compound; space group; system; theory; calculated min. direct gap [eV]
Mg2CuAlSe4; I-42m; +3% biaxial strain in the (100) plane, other dimensions held; r2SCAN; 1.653